{"compound": "amorphous InZnO_x (In/Zn = 1/3)", "system": "Zn atom (bonded to 4 O; 3.49 Å from the defect) at an O vacancy (charge +2; the missing O was bonded to 2 In and 1 Zn; nearest metals In at 2.4 Å, In at 2.4 Å, Zn at 2.7 Å, Zn at 3.0 Å and Zn at 3.4 Å)", "method": "LAK on r2SCAN geometries", "remark": "such values missed their lab check; a learned potential made the glass", "quadrupole coupling C_Q of ⁶⁷Zn [MHz]": -22.3}
{"compound": "amorphous GaZnO_x (Ga/Zn = 2/1)", "system": "Zn atom (bonded to 4 O; 3.54 Å from the defect) at interstitial H (charge +1; as a hydroxyl; nearest metals Zn at 2.3 Å, Ga at 2.4 Å, Ga at 2.9 Å, Zn at 3.0 Å and Ga at 3.1 Å)", "method": "r2SCAN", "remark": "such values missed their lab check; a learned potential made the glass; includes a lasting rearrangement of the glass", "quadrupole coupling C_Q of ⁶⁷Zn [MHz]": 38.5, "field-gradient asymmetry η": 0.30}
{"compound": "amorphous In-Ga-Zn oxide (In:Ga:Zn = 2:1:3)", "system": "Zn atom (bonded to 4 O; to 5 O without the defect; 3.26 Å from the defect) at interstitial H (charge -1; as H on metal; nearest metals Zn at 1.7 Å, In at 1.8 Å, Zn at 2.7 Å, Zn at 2.8 Å and Zn at 3.0 Å)", "method": "HSE06 on r2SCAN geometries", "remark": "such values missed their lab check; a learned potential made the glass; usually not the lowest form at this charge; includes a lasting rearrangement of the glass; the sign means little, as η is near 1", "quadrupole coupling C_Q of ⁶⁷Zn [MHz]": 27.6}
{"compound": "a-InGaZnO4 model prepared by cooling at 270 K/ps", "system": "Zn atom (bonded to 4 O; 2.93 Å from the defect) at an O vacancy with one H 4.6 Å away (charge +1; as H on metal; the missing O was bonded to 1 In and 3 Zn; the metals nearest to the vacant site are Zn at 1.9 Å, Zn at 2.3 Å, In at 2.6 Å, Zn at 2.9 Å and Ga at 3.2 Å)", "method": "r2SCAN", "remark": "such values missed their lab check; a learned potential made the glass; includes a lasting rearrangement of the glass; the sign means little, as η is near 1", "quadrupole coupling C_Q of ⁶⁷Zn [MHz]": 24.0, "field-gradient asymmetry η": 0.91}